Calculated properties

compound	symmetry	case	method	surface energy per unit area [J m⁻²]
rhenium dioxytrifluoride (ReO2F3)	Cmce, no. 64	(111) surface plane	r²SCAN+rVV10	0.11
pentaniobium trisilicide (Nb5Si3)	I4/mcm, no. 140	(101) surface plane	DFT-r2SCAN	2.27
ThNi2Si2(112) surface	P4/nmm, no. 129	NSP calculation	DFT-r2SCAN	1.70
Ca13Al14(100) surface	C2/m, no. 12	-	DFT-r2SCAN	0.81